Calculated properties

bare Ru(0001), bis(ethylcyclopentadienyl)ruthenium adsorbed on a full inhibitor layer of 1-hexyne (bound by BuCCH → C6H9* + ½ H2; 6.3 per nm²), 1.57 nm² cell / rev-vdW-DF2//r2SCAN+rVV10 (remark: not checked against measurements) / molecular adsorption energy, E(surface + molecule) − E(surface) − E(molecule) -0.53 eV
a-Si3N4 with 4.3 NH2/nm² and 4.3 NH/nm², tricarbonyl(trimethylenemethane)ruthenium adsorbed on a full inhibitor layer of 2,2,6,6-tetramethyl-3,5-heptanedione (enol) (bound by Hthd + NH2* → C11H19O2* + NH3; 1.7 per nm²), in-plane cell area 1.16 nm² / HSE06-D3(BJ)//r2SCAN+rVV10 (remark: not checked against measurements; one patch of a glass that a learned potential made; the slab has a lower form) / molecular adsorption energy, E(surface + molecule) − E(surface) − E(molecule) -0.51 eV
bare Mo(110), butanal adsorbed, 1.12 nm² cell / optB88-vdW//r2SCAN+rVV10 (remark: not checked against measurements) / molecular adsorption energy, E(surface + molecule) − E(surface) − E(molecule) -2.25 eV
dried amorphous SiO2 surface exposing strained Si sites (free OH density 1.4 nm⁻²), tricarbonyl(trimethylenemethane)ruthenium adsorbed on a full inhibitor layer of aniline (bound by aniline → C6H6N* + H*; 1.4 per nm²), less one molecule per cell,, in-plane cell area 1.45 nm² / rev-vdW-DF2//r2SCAN+rVV10 (remark: not checked against measurements; one patch of a glass that a learned potential made; the slab has a lower form) / molecular adsorption energy, E(surface + molecule) − E(surface) − E(molecule) -0.57 eV
Cu native-oxide surrogate, Cu2O(100) with 5.6 bridging OH per square nanometer, tricarbonyl(trimethylenemethane)ruthenium adsorbed on a full inhibitor layer of 3-hexyne (bound by hexyne + H* → C6H11*; 2.8 per nm²), less one molecule per cell,, in-plane cell area 1.43 nm² / rev-vdW-DF2//r2SCAN+rVV10 (remark: not checked against measurements) / molecular adsorption energy, E(surface + molecule) − E(surface) − E(molecule) -0.66 eV
a-HfO2 (6.7 OH/nm²), dimethylbis(methylcyclopentadienyl)hafnium adsorbed on a full inhibitor layer of (dimethylamino)trimethylsilane (bound by SiMe3(NMe2) + H* → SiC3H9* + C2H7N; 2.5 per nm²), less one molecule per cell,, in-plane cell area 1.19 nm² / ωB97M-V//r2SCAN+rVV10 (remark: not checked against measurements; one patch of a glass that a learned potential made) / molecular adsorption energy, E(surface + molecule) − E(surface) − E(molecule) -1.24 eV
native cobalt oxide, modelled as wurtzite CoO(0001) with 5.7 bridging OH/nm², (dimethylamino)trimethylsilane adsorbed, in-plane cell area 1.40 nm² / r2SCAN+rVV10 (remark: not checked against measurements) / molecular adsorption energy, E(surface + molecule) − E(surface) − E(molecule) -0.81 eV
amorphous Al2O3 with 7.2 OH per nm², MoOF4 adsorbed on a full inhibitor layer of acetic acid (bound by AcOH + OH* → C2H3O2* + H2O; 5.4 per nm²), less one molecule per cell,, 1.11 nm² cell / HSE06-D3(BJ)//r2SCAN+rVV10 (remark: not checked against measurements; a better pose may have been missed; includes a rearrangement of the surface; one patch of a glass that a learned potential made; the reference layer relaxed to a lower form; the slab has a lower form) / molecular adsorption energy, E(surface + molecule) − E(surface) − E(molecule) -1.04 eV
clean W(110), Mo(CO)6 adsorbed on a full inhibitor layer of N,N-dimethylaniline (bound by PhNMe2 → C8H10N* + ½ H2; 2.0 per nm²), less one molecule per cell,, in-plane cell area 1.48 nm² / rev-vdW-DF2//r2SCAN+rVV10 (remark: not checked against measurements; the adsorbed molecule has taken so much charge that it has all but reacted) / molecular adsorption energy, E(surface + molecule) − E(surface) − E(molecule) -4.72 eV
bare C54-TiSi2(001), HfCl4 adsorbed on a full inhibitor layer of bis(dimethylamino)dimethylsilane (bound by SiMe2(NMe2)2 → SiC4H12N* + C2H6N*; 1.3 per nm²), 1.57 nm² cell / r2SCAN+rVV10 (remark: not checked against measurements; it binds more strongly between the inhibitors; the slab has a lower form) / molecular adsorption energy, E(surface + molecule) − E(surface) − E(molecule) -0.46 eV
a-TiO2 (4.1 OH/nm²), TiCl4 adsorbed on a full inhibitor layer of bis(dimethylamino)dimethylsilane (bound by SiMe2(NMe2)2 + H* → SiC4H12N* + C2H7N; 2.0 per nm²), less one molecule per cell,, in-plane cell area 1.46 nm² / HSE06-D3(BJ)//r2SCAN+rVV10 (remark: not checked against measurements; one patch of a glass that a learned potential made) / molecular adsorption energy, E(surface + molecule) − E(surface) − E(molecule) -1.25 eV
clean (110)-oriented NiAl surface, MoCl5 adsorbed on a full inhibitor layer of aniline (bound by aniline → C6H6N* + ½ H2; 4.3 per nm²), in-plane cell area 0.92 nm² / rev-vdW-DF2//r2SCAN+rVV10 (remark: not checked against measurements; the adsorbed precursor is ionized, so this holds only at about one per cell) / molecular adsorption energy, E(surface + molecule) − E(surface) − E(molecule) -0.75 eV
clean Cu(111), HfCl4 adsorbed on a full inhibitor layer of 1,3-dimethylimidazol-2-ylidene (bound by IMe → C5H7N2* + ½ H2; 3.4 per nm²), less one molecule per cell,, in-plane cell area 1.48 nm² / rev-vdW-DF2//r2SCAN+rVV10 (remark: not checked against measurements) / molecular adsorption energy, E(surface + molecule) − E(surface) − E(molecule) -0.74 eV
native oxide of tungsten, modeled as amorphous WO3 with 4.1 OH per nm², MoO2Cl2 adsorbed on a full inhibitor layer of acetic acid (bound by AcOH + OH* → C2H3O2* + H2O; 3.4 per nm²), less one molecule per cell,, in-plane cell area 1.46 nm² / HSE06-D3(BJ)//r2SCAN+rVV10 (remark: not checked against measurements; one patch of a glass that a learned potential made) / molecular adsorption energy, E(surface + molecule) − E(surface) − E(molecule) -1.01 eV
H/4H-SiC(0001) (one H on every first-layer Si), MoO2Cl2 adsorbed, in-plane cell area 0.98 nm² / rev-vdW-DF2//r2SCAN+rVV10 (remark: not checked against measurements; on the hexagonally stacked one of this polytype's two terraces) / molecular adsorption energy, E(surface + molecule) − E(surface) − E(molecule) -0.28 eV
clean (100)-oriented TiN surface, MoCl5 adsorbed on a full inhibitor layer of pivalic acid (bound by tBuCOOH → C5H9O2* + ½ H2; 3.9 per nm²), in-plane cell area 1.78 nm² / r2SCAN+rVV10 (remark: not checked against measurements; the adsorbed precursor is ionized, so this holds only at about one per cell; the reference layer relaxed to a lower form) / molecular adsorption energy, E(surface + molecule) − E(surface) − E(molecule) -1.63 eV